DFT results

rev-vdW-DF2//r²SCAN+rVV10 gives the reaction [C2H6N]* + MoCl5 → Cl* + [C2H6N]MoCl4 at a full inhibitor layer of (dimethylamino)trimethylsilane (bound by SiMe3(NMe2) + F* → C2H6N* + SiC3H9F; 2.5 per nm²) on a-HfO2 surface covered with fluorine at 6.7 atoms/nm² (simulation cell cross-section 1.19 nm²) (remark: not checked against measurements; an unconfirmed saddle; one patch of a glass that a learned potential made; the slab has a lower form) a transition-state energy (relative to the separated reactants) of 0.08 eV and an activation barrier (from the adsorbed state) of 0.87 eV.